{"formula": "a free-standing (111) film of 6 cation layers cut from polar orthorhombic (Pca21) HfO2", "case": "polar axis c, bare", "xc": "LDA on r2SCAN+rVV10 geometries", "remark": "not checked against measurements; includes the effect of the field from its faces' net charge", "slab energy in excess of the bulk crystal divided by the total area of both surfaces [J/m^2]": 1.709, "energy with respect to the bulk monoclinic (P21/c) phase [meV per cation]": 447.8}
{"formula": "t-ZrO2 (110) slab in vacuum (P42/nmc, 4 cation layers)", "case": "indexed on a 3.6 × 3.6 × 5.2 Å cell, with 2 × (O replaced by 2 F) on each face per 26 Å² cell", "xc": "HSE06 on r2SCAN+rVV10 geometries", "remark": "not checked against measurements; the film left that phase as it relaxed, and what it became depends on the search", "surface excess energy per unit area, averaged over the top and bottom surfaces and referenced to the crystal and free HF and H2O at 0 K [J/m^2]": -1.554, "E − E_ref (ref.: bulk monoclinic P21/c with isolated HF and H2O at 0 K) [meV per cation]": -546.1, "magnitude of the vacuum-level offset between the two faces [eV]": 0.00}
{"formula": "a free-standing (011) film of 8 cation layers cut from polar orthorhombic (Pca21) Hf0.5Zr0.5O2", "case": "polar axis c, Hf and Zr in alternate planes, with 3 HCl taken up on each face per 37 Å² cell", "xc": "r2SCAN on r2SCAN+rVV10 geometries", "remark": "not checked against measurements; includes the effect of the field from its faces' net charge; it may have no barrier to the lower form; only metastable", "slab energy in excess of the bulk crystal and free HCl at 0 K, divided by the total area of both surfaces [J/m^2]": 0.107, "E_rel w.r.t. monoclinic P21/c bulk and HCl(g) at 0 K [meV per cation]": 85.8}